DFT results

Al substituting for Mo at the coincidence interface of tetragonal MoSi2(110) with Ta-terminated WC-type TaN(0001), one solute atom per 0.71 nm², matched at 4:9 surface cells, rotated by 0.1°, TaN strained by 2.8% and 2.5% by r²SCAN (remark: not checked against measurements; an idealized interface, with no sites tried inside the TaN; the host has moments that may be an artifact; the conductor would break within itself first) -> free-surface segregation energy from a substitutional site in bulk MoSi2 (negative if bound) (solute on the MoSi2 fracture surface) -3.12 eV